DFT results

With HSE06, we obtain for hydrogen interstitial in low-density a-InGaZnO4 with a density of 4.75 g cm⁻³ (168-atom model no. 6, E_F = E_CBM, chemical potential from ½H2) (remark: a learned potential made the glass; the activation energy is too high, to judge by measurements) a sum of the lowest formation energy and the long-range migration barrier, charge +1 of 0.49 eV.